Computed values

TaC [Fm-3m], Os on Ta's site, rich limits set by the pure elements or spontaneous vacancies, ignoring other compounds
functional: RPBE on r2SCAN geometries
remark: not checked against measurements
dissolution energy of Os from bulk Os (Ta-rich): 2.93 eV
dissolution energy of Os from bulk Os (C-rich): 2.51 eV

Si2Ta [P6222], In dopant on a Ta site (In_Ta)
functional: DFT-r2SCAN
remark: not checked against measurements
solution energy of In relative to bulk In and bulk Ta: 5.10 eV

N3Ta4 [I4/mmm], Sc dopant on a Ta site (Sc_Ta), defect rock-salt structure with ordered vacancies, lowest of the crystallographically distinct sites
functional: optB86b-vdW on r2SCAN geometries
remark: not checked against measurements
solution energy of Sc relative to bulk Sc and bulk Ta: -1.92 eV

TaN [P-62m], Os on Ta's site, the lowest of the inequivalent sites
functional: DFT-r2SCAN
remark: not checked against measurements; may not be converged with the cell's size
solution energy of Os relative to bulk Os and bulk Ta: 4.14 eV

an extra Rh atom in amorphous La2O3, charge -1, Fermi level at mid-gap, mean over cells' lowest sites
functional: DD-PBE0 on r2SCAN geometries
remark: not checked against measurements; a learned potential made the glass; the glass settled further in some cells
solution energy relative to a free Rh atom: -2.48 eV

extra Ge atom in organosilicate low-k glass (SiCOH) with one methyl group bonded to each Si, in the 0 charge state, mean over the most stable site of each cell
functional: DFT-r2SCAN
remark: not checked against measurements; the glass is a bond-switching model
solution energy with respect to elemental bulk Ge: 1.96 eV
solution energy relative to a free Ge atom: -1.92 eV

Ti2AlC [P63/mmc], Au on C's site
functional: RPBE on r2SCAN geometries
remark: not checked against measurements
solution energy of Au relative to bulk Au and diamond: 5.96 eV

Ge atom inserted into amorphous ZrO2, +3 charge state, Fermi level at the middle of the gap, averaged over supercells using the most stable site in each
functional: r2SCAN+rVV10 on r2SCAN geometries
remark: not checked against measurements; a learned potential made the glass; charge or spin leaves the guest in some cells
solution energy with respect to elemental bulk Ge: 0.55 eV
solution energy relative to a free Ge atom: -3.51 eV

Ni3Si [Pm-3m], Cl interstitial (Cl_i), energetically most favorable site, Cl supplied by HCl precursor, H2 given off
functional: RPBE on rescaled r2SCAN geometries
remark: not checked against measurements; the small cell strains the interstitial, raising its energy
energy of solution ΔE_sol (ZPE not included): 7.06 eV
energy of solution corrected for zero-point vibrations using r2SCAN frequencies: 7.07 eV

CMo2 [Pbcn], one S atom captured by the Mo monovacancy, S in a Mo vacancy surrounded by 4 Mo and 2 C, C host atoms displaced from ideal sites, vacancy creation included, S supplied from S2 gas, removed Mo to pure Mo
functional: DFT-r2SCAN
remark: not checked against measurements
energy of solution ΔE_sol (ZPE not included): 2.03 eV
ZPE-corrected solution energy: 2.06 eV

IrO2 [P42/mnm], I trapped at a vacancy of Ir, I next to 6 O, including the vacancy's formation, I taken from HI with release of H2, removed Ir referred to the pure element
functional: r2SCAN+rVV10 on rescaled r2SCAN geometries
remark: not checked against measurements
energy of solution ΔE_sol (ZPE not included): 3.79 eV
energy of solution corrected for zero-point vibrations using r2SCAN frequencies: 3.81 eV

NZr [Fm-3m], Sc dopant on a Zr site (Sc_Zr)
functional: optB86b-vdW on r2SCAN geometries
remark: not checked against measurements
solution energy of Sc relative to bulk Sc and bulk Zr: -0.58 eV

Hf [P63/mmc], B at a vacancy trap site, B with 6 Hf neighbors, incl. vacancy formation, μ_B from α-rhombohedral B
functional: RPBE on rescaled r2SCAN geometries
remark: not checked against measurements; a site further from the vacancy may bind it more
energy of solution ΔE_sol (ZPE not included): 1.70 eV

W atom inserted into amorphous GeSe, +1 charge state, Fermi level at the middle of the gap, averaged over supercells using the most stable site in each
functional: DFT-r2SCAN
remark: not checked against measurements; a learned potential made the glass
solution energy with respect to elemental bulk W: 1.16 eV
solution energy relative to a free W atom: -6.76 eV

MoP [P-6m2], Ni interstitial (Ni_i)
functional: DFT-r2SCAN
remark: not checked against measurements
Ni defect formation energy (reference: elemental bulk Ni): 2.10 eV

AlNTi2 [P63/mmc], Cr interstitial (Cr_i)
functional: DFT-r2SCAN
remark: not checked against measurements
Cr defect formation energy (reference: elemental bulk Cr): 3.11 eV

an extra Mn atom in organosilicate glass (SiCOH) with CH2 as a quarter of its bridges, charge 0, mean over cells' lowest sites
functional: HSE06 on r2SCAN geometries
remark: not checked against measurements; the glass is a bond-switching model
solution energy relative to a free Mn atom: -0.74 eV

NW [Pm-3m], Bi dopant on a W site (Bi_W), chemical-potential range limited by precipitation of the pure elements or by vacancies forming spontaneously, without other compounds as competing phases
functional: RPBE on r2SCAN geometries
remark: not checked against measurements
dissolution energy of Bi from bulk Bi (W-rich): 6.21 eV
dissolution energy of Bi from bulk Bi (N-rich): 5.74 eV

OsAl [Pm-3m], Ca on Al's site
functional: optB86b-vdW on r2SCAN geometries
remark: not checked against measurements
solution energy of Ca relative to bulk Ca and bulk Al: 3.35 eV

TiSi [Pnma], Y on Ti's site
functional: optB86b-vdW on r2SCAN geometries
remark: not checked against measurements
solution energy of Y relative to bulk Y and bulk Ti: 1.00 eV

TaB2 [P6/mmm], Cd on B's site
functional: optB86b-vdW on r2SCAN geometries
remark: not checked against measurements
solution energy of Cd relative to bulk Cd and bulk B: 6.61 eV

Co [P63/mmc], He interstitial (He_i), ferromagnetic, most stable site, He taken from He gas
functional: PBEsol on rescaled RPBE geometries
remark: not checked against measurements
energy of solution ΔE_sol (ZPE not included): 4.64 eV
solution energy including RPBE zero-point energy: 4.73 eV

Na atom inserted into amorphous Ru80P20, seeded in the largest open-volume sites and relaxed, site-averaged
functional: RPBE on r2SCAN geometries
remark: not checked against measurements; a learned potential made the glass
solution energy with respect to elemental bulk Na: 2.02 eV

Si2V [P6222], one B atom captured by the V monovacancy, B adjacent to 4 Si and 3 V, including the cost of creating the vacancy, alpha-rhombohedral boron as B source, elemental reservoir for the removed V
functional: DFT-r2SCAN
remark: not checked against measurements
energy of solution ΔE_sol (ZPE not included): 4.16 eV